| crystal | system | method | remark | energy cost of dividing into two surface-bound clusters with 3 and 2 atoms [eV] |
|---|---|---|---|---|
| Ti ad-cluster of 5 atoms on Rh(111) | minimum-energy configuration found, non-reacted with the surface | RPBE | the same calculation in r2SCAN+rVV10 missed its lab check; a larger cell may hold a lower, longer shape; rests on an intact structure that is metastable against reacting with the surface | -0.96 |